| Formula | Space group | System | Functional | Remark | Result |
|---|---|---|---|---|---|
| adsorbate-free Al(111) surface | - | ordered monolayer of the carboxylic acid C13H23F3O2 (R-COOH → RCOO* + ½ H2, R = 12,12,12-trifluorododecyl), 4.15 molecules/nm², 2 per cell | BEEF-vdW on rev-vdW-DF2 geometries | this kind of calculation missed its lab check; such changes were mostly too negative; a thicker slab binds a little more weakly | change in work function on coating -0.18 eV |
| As dangling bond (backed by two Ga and one In) with S in place of the As near the interface of Al2O3 on In0.5Ga0.5As(110) | - | 0.6 Å into In₀.₅Ga₀.₅As from interface 1 (top (110) face of In₀.₅Ga₀.₅As, in contact with Al₂O₃) | DFT-r2SCAN | one site in one model; shallow levels aren't counted | stable charge across the gap of In0.5Ga0.5As 0.00 e |
| α-cristobalite SiO2(101) with 4.9 single silanols per nm² | - | band of the Hf-O stretch of OH bonded to Hf (mixed with the bend of OH bonded to Hf; the higher in wavenumber of 2 such; one mode per cell) at the reacting site before the step Hf-O-H* + ZrCl4 → Hf-O-ZrCl3* + HCl (earlier: HfCl4 binds at O-H and loses Cl as HCl, then H2O replaces the grafted group's Cl with OH, releasing HCl (three times)), 1.6 nm² cell | DFT-PBEsol | not checked against measurements; less sure, as it couples to atoms that were held; rough, from few k-points | infrared intensity (per cell, summed over both in-plane directions) 120 km/mol |
| isolated Ag adatom at the A-type step (square microfacet) of Pt(111) | - | - | r2SCAN+rVV10 | this method missed its lab check on barriers; the slab's magnetism may be an artefact | hopping barrier on the upper terrace 0.126 eV; hopping barrier along the step's foot 0.363 eV; barrier for descending the step by a hop, from its upper edge 0.266 eV; Ehrlich-Schwoebel barrier by a hop (descent saddle less terrace saddle) 0.110 eV |
| cubic Y2O3 | Ia-3 | Sn on Y's site, on the Y site with 6 O neighbours at a mean 2.28 Å, net spin 0 μB at charge +1 and 1 μB at charge 0 | HISS | one charge is never the lowest (negative U); the host also self-traps holes; such values missed their lab check | emission width at 0 K (hole capture at charge 0) 0.73 eV |
| wurtzite GaN | - | O–vacancy defect pair (O_{N}–V_{N}), overall spin moment 1 μB when the defect charge is +1, 0 μB when it is 0 | DFT-HSE06 | such values missed their lab check | relaxation energy (charge +1, from the geometry of charge 0) 0.77 eV; Huang Rhys factor (charge +1, from the geometry of charge 0) 27; effective phonon energy (charge +1, along the +1/0 configuration coordinate) 25 meV; relaxation energy (charge 0, from the geometry of charge +1) 0.72 eV; Huang Rhys factor (charge 0, from the geometry of charge +1) 23; effective phonon energy (charge 0, along the +1/0 configuration coordinate) 27 meV |
| the reaction Hf(cyclo[CCHCHCHCH])(CH3)2(Cp)* → Hf(CH3)2(Cp)* + cyclo[CCHCHCHCH]* on Si-terminated HfSi(210) (axes b < c < a) | - | - | rev-vdW-DF2 | - | Hf-C distance in the transition state (breaking bond) 3.04 Å; magnitude of the transition state's imaginary frequency (rigid slab) 47 cm-1; net Bader charge on the adsorbate in the transition state -1.12 e; zero-point correction to the forward barrier -0.03 eV |
| As₂Se₃ in the amorphous state | - | reaction As-Se + H2 → As-H + H-Se of one molecule with one As-Se bond, single reaction site picked for a low TS: breaking bond 2.44 Å, first shell of attacked As 3 Se, first shell of leaving Se 2 As, angle at leaving atom 84° | PBE0-D3(BJ) on r2SCAN+rVV10 geometries | a learned potential made the glass | computed gap of the cell at Γ (before the molecule comes) 2.62 eV; computed gap of the cell at Γ (with the molecule beside it, before it reacts) 2.63 eV; computed gap of the cell at Γ (at the transition state) 2.39 eV; computed gap of the cell at Γ (in the product) 2.63 eV |
| Si-doped wurtzite AlN with Si on 6.25% of cation sites and charge-compensating vacancies on 2.08% of cation sites | - | (0001)-oriented film at -3% biaxial strain, single Al₄₄Si₃N₄₈ special quasirandom structure, lowest unconstrained polarization-switching path found for 48 formula units | DFT (LDA) | not checked against measurements | switching barrier 83.5 meV per formula unit |
| the reaction HI* → H* + I* on Si-terminated CoSi2(111) precovered with 7.2 I per nm² | - | 1.12 nm² cell | harmonic transition-state theory on RPBE//rev-vdW-DF2 | - | log10 of the backward rate constant in s⁻¹ (300 °C, per site at unit coverages) 9.3; log10 of the reaction probability per collision from the gas (300 °C, if the layer doesn't block it) -5.7 |
| 2H-AlN | - | substitutional Ag impurity at the Al site, charge state -1, total spin 1/2, approximate point group C3v | DFT-HSE06 | - | net spin on all the Ag atoms 0.32 electrons; net spin on all the Al atoms 0.01 electrons; net spin on all the N atoms 0.67 electrons |
| bare ruthenium (0001) substrate | - | band of the in-plane vibration of H bonded to three Ru (the lower in wavenumber of 2 such; one mode per cell) at the reacting site after the step SiHMe3 → SiMe3* + H*, simulation cell of 1.0 nm² | DFT-PBEsol | not checked against measurements; the product may have lower forms | infrared intensity (per cell, field normal to the surface) 0.8 km/mol |
| aqueous cleavage of the Si-O bond of Si(OH)3-OAs(OH)2 (a cluster model of arsenic-doped oxide) by HO2⁻ (keeping its O-O bond) | - | extra explicit waters: 3, etchant: 1 M, mechanism: associative | LC-ωPBE-D3(BJ)/SMD//B3LYP-D4 | this method missed its lab check | Gibbs energy of the reactant complex relative to the separated reactants (25 °C) -11.8 kJ/mol; Gibbs energy of the first transition state relative to the separated reactants (Si-O forms, 25 °C) 28.9 kJ/mol; Gibbs energy of the intermediate relative to the separated reactants (adduct, 25 °C) 12.0 kJ/mol; Gibbs energy of the second transition state relative to the separated reactants (Si-O breaks, 25 °C) 31.8 kJ/mol; Gibbs energy of the product complex relative to the separated reactants (25 °C) -6.4 kJ/mol |
| β-Si₃N₄(0001) surface terminated with 6.0 NH₂ and 6.0 NH per nm² | - | band of the symmetric N-H stretch of NH2 bonded to Si (one mode per cell) at the reacting site after the step N-H* + HfCl4 → N-HfCl3* + HCl, simulation cell of 1.5 nm² | r2SCAN+rVV10 | such values missed their lab check in r2SCAN+rVV10; the product may have lower forms | harmonic wavenumber 3550 cm-1; anharmonic wavenumber (Morse estimate) 3392 cm-1; harmonic wavenumber with D in place of H 2568 cm-1 |
| gas-phase protolysis Ir(CH2CHCHCH2)Cp + N2H4 → Ir(CH2CHCHCH2)(NH2NH) + CpH | - | - | PW6B95-D3(BJ)//ωB97X-D3(BJ) | the same calculation in ωB97M-V missed its lab check on activation energies; the saddle lies below the separated products | activation enthalpy at 298 K (from separated reactants, singlet path) 145.7 kJ/mol |
| tetragonal ZrSiO₄ | I4₁/amd, tetragonal | F–La defect pair (F_{O}–La_{Zr}), most stable geometry for each charge state | HSEsol | not checked against measurements | relaxation volume (charge +1, Fermi level at the valence band top) 17.3 Å³; relaxation volume (charge +1, Fermi level at the conduction band bottom) 21.4 Å³ |
| Ag | Fm-3m | Cr migration by the vacancy mechanism, path: the lowest for long-range travel, on Ag's site, paired with a vacancy of Ag | DFT-r2SCAN | - | migration barrier 0.67 eV |
| TiN(100) surface with one top-plane N atom replaced by Nb | - | Nb displaced from the lattice site after relaxation | BEEF-vdW on rescaled rev-vdW-DF2 geometries | the same calculation in rev-vdW-DF2 missed its lab check on pure metals | substitution energy (Nb taken from solid Nb, N returned to gaseous NH3 minus 3/2 H2) 5.03 eV; segregation energy (from the like site 4.3 Å deep, negative if this site is favored) -5.31 eV |
| m-ZrO₂ | - | F–F defect pair (F_{O}–Fᵢ), charge -1, spin 1/2, on the O site with 3 Zr at a mean 2.09 Å, about C1 symmetry, nucleus: Zr with 6 O at 2.03 to 2.30 Å and 1 F at 2.34 Å, 3.42 Å from the atom with the most spin | PBEsol on HSE06 geometries | - | net spin on the atom (in its Voronoi cell) 0.045 electrons |
| V_N defect in the interface region of SiO₂ on GaN(1-100) | - | 0.5 angstroms inside the GaN from interface 1, at a site with 3 Ga and 1 Si bonds | DFT-HSE06 | one site in one model; shallow levels aren't counted; the defect moves or rebonds away from this site; includes a wider rearrangement of the stack; the carrier is trapped on other atoms nearby | stable charge with the Fermi level at the VBM of GaN 3 e; stable charge with the Fermi level at the CBM of GaN -1 e |
| adsorbed Ti(CH₃)Cl₃ on Al-terminated Al₃Ti(110) carrying 10.0 pre-adsorbed Cl per nm² | - | A = 1.4 nm² | rev-vdW-DF2 | this method missed its lab check on clean surfaces; the surface itself rearranges; an adsorbed state may be short-lived; the layer has a lower arrangement that the search missed; may include a further rebuilding of the surface | adsorption energy (negative if bound) -0.41 eV |
| amorphous phase of In-Ga-Zn-O with 5:1:3 cation stoichiometry | - | In atom (bonded to 6 O; 3.48 Å from the defect) at an O vacancy holding one H (charge +1; as H on metal; the missing O was bonded to 1 In, 1 Ga and 1 Zn; nearest metals Ga at 1.7 Å, Zn at 1.8 Å, In at 2.3 Å, Zn at 3.4 Å and In at 3.5 Å) | DFT-r2SCAN | not checked against measurements; a learned potential made the glass; without the cell's charged background, about 0.2 eV higher per unit of positive charge; with the core hole its sign may differ | initial-state In 1s binding-energy shift (relative to its element's mean in the defect-free film) -0.24 eV; initial-state In 1s binding-energy shift (relative to the same atom without the defect) 0.01 eV |
| chlorine-terminated m-HfO₂(-111) with a Cl surface density of 9.2 nm⁻² | - | reaction Hf* + 4 Cl* + 3 H2O(g) → Hf vacancy + HfCl(OH)3(g) + 3 HCl(g) at a top Hf atom (originally bonded to 4 O and 3 Cl), cell area 1.31 nm² | rev-vdW-DF2//r2SCAN+rVV10 | r2SCAN+rVV10 missed its lab check on which materials etch; includes the strain of a crowded layer; may include a rearrangement of the surface | overall reaction energy per atom removed 1.65 eV |
| zinc-blende InP | - | substitutional Nb impurity at the In site, overall spin moment 0 μB when the defect charge is +2, 1 μB when it is +1 | HISS | from an extrapolated curve; such barriers missed their lab check, and real ones can be far lower | classical capture barrier from the configuration-coordinate curves (electron capture at charge +2) 2.14 eV |